Pd4Au [Immm], neutral Pd-on-Au antisite, 35-atom cell, Pd-rich by r²SCAN+SOC (remark: doubtful: it includes the strain energy of another functional's geometry) → E_form 0.02 eV
rhombohedral GdTlS2 [R-3m], neutral sulfur monovacancy (V(S)), 28-atom supercell, referenced to the pure elements by r2SCAN → E_form 4.28 eV
orthorhombic YNiGe [Pnma], neutral nickel antisite on the germanium site (Ni(Ge)), 24-atom supercell, referenced to the pure elements by PBEsol → E_form 1.84 eV
hexagonal Y3PtAl3Ge2 [P-62m], neutral germanium monovacancy (V(Ge)), 27-atom supercell, referenced to the pure elements by optB88-vdW (remark: doubtful: it includes the strain energy of another functional's geometry) → E_form 1.88 eV
cubic Cu7Sn [Fm-3m], neutral copper antisite on the tin site (Cu(Sn)), tin-rich, 32 atoms/cell by r2SCAN → E_form -0.38 eV
tetragonal TiTaCu2Ge4 [P4mm], neutral tantalum antisite on the copper site (Ta(Cu)), 32-atom supercell, referenced to the pure elements by mBEEF (remark: doubtful: it includes the strain energy of another functional's geometry) → E_form 1.39 eV
rhombohedral Tl2InBiBr6 [R3], neutral interstitial hydrogen (H(i)), 30-atom supercell, referenced to the pure elements by HSE06 (remark: doubtful: it includes the strain energy of another functional's geometry) → E_form 1.41 eV
monoclinic Ba4In2O [P2_1/m], neutral interstitial nitrogen (N(i)), 28-atom supercell, referenced to the pure elements by HSE06 (remark: doubtful: it includes the strain energy of another functional's geometry) → E_form -0.47 eV
triclinic HfZr2NbTe8 [P-1], neutral tellurium monovacancy (V(Te)) (site 2 of 4), 24-atom supercell, referenced to the pure elements by r²SCAN+D3(BJ) → E_form 2.91 eV
tetragonal Pt4InP [P4/mmm], neutral phosphorus antisite on the indium site (P(In)), 24-atom supercell, referenced to the pure elements by TM (remark: doubtful: it includes the strain energy of another functional's geometry) → E_form 1.42 eV
In2MnZr2S6 [C2/m], neutral Zr vacancy, 33-atom cell, from the pure elements by r²SCAN+rVV10 (remark: not the ground state; doubtful: it includes the strain energy of another functional's geometry) → E_form 6.75 eV
trigonal MgZn3S3Te [P3m1], neutral tellurium monovacancy (V(Te)) (next to 4 Zn), 48-atom supercell, referenced to the pure elements by LDA (remark: doubtful: it includes the strain energy of another functional's geometry) → E_form 2.80 eV
monoclinic Ge3Si3N8 [Cc], neutral nitrogen monovacancy (V(N)) (site 6 of 8), 28-atom supercell, referenced to the pure elements by LDA (remark: doubtful: it includes the strain energy of another functional's geometry) → E_form 4.84 eV
tetragonal ZnTiN2 [I-42d], neutral interstitial fluorine (F(i)), 40-atom supercell, referenced to the pure elements by r²SCAN+rVV10 → E_form -0.05 eV
hexagonal CaSb [P-62m], neutral calcium monovacancy (V(Ca)) (site 2 of 2), antimony-rich, 36 atoms/cell by r2SCAN (remark: doubtful) → E_form 1.68 eV
monoclinic ZrRuSi [Cc], neutral silicon monovacancy (V(Si)) (next to 3 Ru and 6 Zr), 36-atom supercell, referenced to the pure elements by optB88-vdW (remark: doubtful: it includes the strain energy of another functional's geometry) → E_form 3.36 eV
monoclinic Sc4In2AlN7 [Cm], neutral indium monovacancy (V(In)) (site 2 of 2), 42-atom supercell, referenced to the pure elements by r²SCAN+D3(BJ)-ATM → E_form 5.37 eV
trigonal ScAl2N3 [P3m1], neutral aluminum monovacancy (V(Al)) (site 2 of 4), 48-atom supercell, referenced to the pure elements by optB86b-vdW (remark: doubtful: it includes the strain energy of another functional's geometry) → E_form 8.87 eV
Mo3IrPtAl3 [R3], neutral Ir-on-Pt antisite, 32-atom cell, from the pure elements by PET-MAD-S 1.6 (machine-learned potential) → E_form -0.19 eV
tetragonal YbGa2Al2 [I4/mmm], neutral gallium monovacancy (V(Ga)), 25-atom supercell, referenced to the pure elements by PBEsol → E_form 0.58 eV
cubic MgYAgCu [F-43m], neutral silver monovacancy (V(Ag)), 32-atom supercell, referenced to the pure elements by PET-OMat-S (machine-learned potential) → E_form 0.72 eV
Ta3MoS7Se [R3m], neutral Ta vacancy (site 3 of 3), 36-atom cell, from the pure elements by MACE-MPA-0 (machine-learned potential) (remark: doubtful: it includes the strain energy of another functional's geometry) → E_form 5.15 eV
orthorhombic Ti3VC3 [Cmcm], neutral titanium interstitial (Ti(i)), 28-atom supercell, referenced to the pure elements by HSE06 (remark: doubtful: it includes the strain energy of another functional's geometry) → E_form 2.62 eV
BaCuAs [P63/mmc], neutral Cu interstitial, 24-atom cell, from the pure elements by r²SCAN+SOC (remark: doubtful: it includes the strain energy of another functional's geometry) → E_form 2.26 eV
Ta2Mo2C3 [P-1], neutral Mo vacancy, 28-atom cell, from the pure elements by MACE-MPA-0 (machine-learned potential) → E_form 2.75 eV
trigonal La2YO3 [P-3m1], neutral yttrium monovacancy (V(Y)), 24-atom supercell, referenced to the pure elements by PBEsol → E_form 2.10 eV
orthorhombic NbTi3O8 [Immm], neutral titanium monovacancy (V(Ti)) (site 2 of 2), 36-atom supercell, referenced to the pure elements by HSE06 (remark: doubtful: it includes the strain energy of another functional's geometry) → E_form 6.67 eV
tetragonal MnHfAs2O8 [I-4m2], neutral arsenic monovacancy (V(As)) (site 2 of 2), 36-atom supercell, referenced to the pure elements by r²SCAN+rVV10 (remark: not the ground state; doubtful) → E_form 8.12 eV
monoclinic CdZnSe2 [C2], neutral zinc monovacancy (V(Zn)) (site 1 of 3), 36-atom supercell, referenced to the pure elements by r2SCAN → E_form 3.71 eV
Ba2In3Ga4Sn [P-4m2], neutral In-on-Ga antisite (site 3 of 3), 30-atom cell, from the pure elements by PET-OMat-S (machine-learned potential) → E_form 0.12 eV
monoclinic Cd2HgSe3 [Cm], neutral selenium interstitial (Se(i)), 30-atom supercell, referenced to the pure elements by HSE06 (remark: doubtful: it includes the strain energy of another functional's geometry) → E_form 1.55 eV
rhombohedral V3Mo3Sn2 [R32], neutral molybdenum antisite on the tin site (Mo(Sn)), 32-atom supercell, referenced to the pure elements by r²SCAN+SOC (remark: doubtful: it includes the strain energy of another functional's geometry) → E_form 0.59 eV